Calculated properties

gaseous VI3⁺, doublet, cation of: vanadium triiodide by ωB97X-D3(BJ) -> vanadium–iodine distance (centre to ligand) 2.385 angstrom, smallest ∠(I–V–I) 118 °, ∠(I–V–I)_max 119 °